ZrZnCu₂S₄ (I-4, No. 82) by revPBE → energy of formation -0.78 eV/atom
Ga₂InYO₆ (R3, No. 146) by PBE → energy of formation -2.15 eV/atom
ordered MgSn₀.₅Ge₀.₅N₂ (Pc, No. 7) by PBEsol+D3 (remark: doubtful: it includes the strain energy of another functional's geometry) → energy of formation -0.74 eV/atom
WSTe (P3m1, No. 156) by rVV10 → energy of formation -0.18 eV/atom
Li2TaSbO6 (R3) by WC (remark: doubtful: it includes the strain energy of another functional's geometry) → energy of formation -2.21 eV/atom
Bi₂PbPt₄Sb (Pmm2, No. 25) by PBE → energy of formation -0.30 eV/atom
ScB₂P₃ (Cmcm, No. 63) by rev-vdW-DF2 → energy of formation -0.19 eV/atom
Ba2SrZr3O9 (Cmmm) by SevenNet-0 (machine-learned potential) → energy of formation -3.25 eV/atom
ZrAl₂PbO₆ (P4/mmm, No. 123) by PBE → energy of formation -2.44 eV/atom
PbC₃O₈ (Immm, No. 71) by PBEsol → energy of formation 0.32 eV/atom
KAu2BN2 (I4/mmm) by r2SCAN → energy of formation 0.32 eV/atom
ordered BaZr₀.₅Ti₀.₅O₃ (Amm2, No. 38) by PBE (remark: doubtful: it includes the strain energy of another functional's geometry) → energy of formation -3.17 eV/atom
ordered ZnS₀.₁Se₀.₈Te₀.₁ (Cm, No. 8) by PBEsol → energy of formation -0.64 eV/atom
ordered SnS₀.₅Se₀.₅ (R-3m, No. 166) by PET-MAD-S 1.6 (machine-learned potential) → energy of formation -0.42 eV/atom
SnLi₂Sc₂ (P4/mbm, No. 127) by PET-OMat-S (machine-learned potential) → energy of formation -0.19 eV/atom
LaYTi2O6 (Fm-3m) by PBE (remark: doubtful: it includes the strain energy of another functional's geometry) → energy of formation -3.04 eV/atom